Calculated properties

1. reaction ZrI4* + Si* → ZrI3* + SiI* on Si-terminated ZrSi2(021) (axes c < a < b): rev-vdW-DF2 (remark: this method missed its lab check) ΔE‡ from the separately adsorbed reactants 0.36 eV
2. the reaction CCHCHC* + O* → CCHCC* + OH* on Rh(211): optB88-vdW//rev-vdW-DF2 (remark: the same calculation in rev-vdW-DF2 missed its lab check; the barrier may be too low, as DFT didn't follow the whole path) ΔE‡ from the separately adsorbed reactants 1.53 eV
3. the reaction CH3C(N)CHO* + O* → CH3C(N)CO* + OH* on Cu(111): RPBE//rev-vdW-DF2 ΔE‡ from the separately adsorbed reactants 1.02 eV
4. elementary step MoOF₄* + Al* → MoOF₃* + AlF* on Mo(110): rev-vdW-DF2 (remark: this method missed its lab check) ΔE‡ from the separately adsorbed reactants 0.19 eV
5. elementary step Ru(CH₂CHCH₂)* + O* → Ru(CH₂CHCH)* + OH* on Ru(0001): r2SCAN+rVV10//rev-vdW-DF2 (remark: the same calculation in rev-vdW-DF2 missed its lab check) ΔE‡ from the separately adsorbed reactants 1.69 eV
6. reaction Si₃H₈* + Cl* → SiH₃SiH₂SiH₂* + HCl* on Si-terminated tetragonal WSi₂(112): rev-vdW-DF2 (remark: this method missed its lab check) ΔE‡ from the separately adsorbed reactants 1.41 eV
7. elementary step CCHCH₂CCCHCHC* + O* → CCHCHCCCH₂CC* + OH* on Ir(211): r2SCAN+rVV10//rev-vdW-DF2 (remark: the same calculation in rev-vdW-DF2 missed its lab check) ΔE‡ from the separately adsorbed reactants 2.03 eV
8. surface reaction between Al(CH₃)₂* and WOF₄* giving Al(CH₃)₂F* and WOF₃* on tungsten (110): rev-vdW-DF2 (remark: this method missed its lab check; only an estimate, as no saddle converged) ΔE‡ from the separately adsorbed reactants 0.00 eV
9. reaction Ni(EtCp)* + H* → Ni* + EtCpH* on Ni-terminated δ-Ni2Si(100) (axes b < a < c), EtCpH: 1-ethylcyclopentadiene: rev-vdW-DF2 (remark: this method missed its lab check; the saddle is only one stage's, and another may be higher; DFT didn't follow the whole path) ΔE‡ from the separately adsorbed reactants 0.74 eV
10. TaBr₂* + H* → TaBr* + HBr* on the N-terminated ε-TaN(101̄1) surface: r2SCAN+rVV10//rev-vdW-DF2 (remark: the same calculation in rev-vdW-DF2 missed its lab check; only an estimate, as no saddle converged) ΔE‡ from the separately adsorbed reactants 3.29 eV
11. surface reaction MoO(NH₂)Cl(ads) + H(ads) → MoO(NH₂)(ads) + HCl(ads) on Mo/N-terminated β-Mo₂N(001): RPBE//rev-vdW-DF2 (remark: only an estimate, as no saddle converged) ΔE‡ from the separately adsorbed reactants 3.30 eV
12. reaction MoCl₅* + SiH₃* → MoCl₄* + SiH₃Cl* on the Si-terminated tetragonal MoSi₂(112) surface: r2SCAN+rVV10//rev-vdW-DF2 (remark: the same calculation in rev-vdW-DF2 missed its lab check; only an estimate, as no saddle converged; further bonds break past the saddle) ΔE‡ from the separately adsorbed reactants 1.83 eV
13. CpTiCl3* + AlI₂* → CpTiCl2* + AlClI₂* on the Al-terminated γ-TiAl(110) surface: RPBE//rev-vdW-DF2 (remark: may include the slab's own magnetism; the saddle is only one stage's, and another may be higher; DFT didn't follow the whole path; further bonds break past the saddle) ΔE‡ from the separately adsorbed reactants 0.48 eV